DFT results

clean Ru(0001) surface, surface Ru atom (bonded to 9 Ru, and to C of the adsorbate; 0.1 Å above the adsorbate-free surface's top heavy atom) beside the adsorbed product of the step Me* → CH2* + H* (earlier: Me is adsorbed alone), coverage = 0.99/nm2 by r2SCAN on r2SCAN+rVV10 geometries (remark: the product may have lower forms) -> initial-state Bader charge of Ru (no core hole) 0.10 e, q_Bader(Ru) with the core hole (hole charge included) -0.22 e